We ran HSE06 (VASP, on relaxed structures, arrangements: 3, test path: True) on O hop at Si(110)/SiO2 (interface model B, path O–Si⁴⁺–O around site 23, θ(Si–O–Si) = 139°, 128°) and found that its energy barrier for the hop is 1.75 eV.

When S migration along Si³⁺–O–Si⁴⁺ in model C of the Si(110)/SiO2 interface (across site 13, Si–O–Si bond angle 136°) is calculated with HSE06 (VASP, on relaxed structures, arrangements: 3, test path: True), the energy barrier for the hop is 1.41 eV.